near-interface P_Si defect on a Si DB site (three N neighbors) in the SiO2/Si3N4 stack, z = 2.0 Å into amorphous Si3N4, with z = 0 at interface 1 by HISS (remark: one site in one model; shallow levels aren't counted) => stable charge state at the a-Si3N4 VBM 1 e, charge state of lowest formation energy at the conduction band minimum of amorphous Si3N4 0.00 e